First-principles data

According to r²SCAN, the (10-14) surface of ScGa(BO3)2 (space group R-3) (ending in O over O and ScGaB2O2) has an out-of-plane displacement of outer oxygen atoms (positive away from the slab centre) of -0.08 Å.

At the r²SCAN level, the (100) face of pyrite-type ZnS<sub>2</sub> (outermost layer S, subsurface Zn) shows an out-of-plane displacement of outer sulfur atoms (positive away from the slab centre) of 0.09 Å.

At the r²SCAN level, the (11-20) face of Chevrel-phase TlMo<sub>6</sub>S<sub>8</sub> (outermost layer S, subsurface MoS) shows an out-of-plane displacement of outer sulfur atoms (positive away from the slab centre) of -0.05 Å.

According to r²SCAN, the (201) surface of calcium ferrite-type MgAl2O4 (space group Pnma) (ending in Al over O) has an out-of-plane displacement of outer aluminum atoms (positive away from the slab centre) of -0.05 Å.

According to r2SCAN+rVV10, the (010) face of Y<sub>5</sub>GaS<sub>9</sub> (space group P-1) (outermost layer Y, subsurface Ga) has an out-of-plane displacement of outer yttrium atoms (positive away from the slab centre) of -0.41 Å.

According to r²SCAN, the (11-24) face of BaReH<sub>9</sub> (space group P6<sub>3</sub>/mmc) (outermost layer half a layer of H, subsurface H, half a layer of H, half a layer of H and BaReH) has an out-of-plane displacement of outer hydrogen atoms (positive away from the slab centre) of -0.01 Å.

According to r²SCAN, the (001) face of α-LaS<sub>2</sub> (space group P2<sub>1</sub>/c) (outermost layer LaS, subsurface S) has an out-of-plane displacement of outer sulfur atoms (positive away from the slab centre) of -0.10 Å and an out-of-plane displacement of outer lanthanum atoms (positive away from the slab centre) of -0.33 Å.

At the r²SCAN level, the (011) face of La<sub>3</sub>B<sub>2</sub>N<sub>4</sub> (space group Immm) (outermost layer half a layer of La, subsurface N) shows an out-of-plane displacement of outer lanthanum atoms (positive away from the slab centre) of -0.17 Å.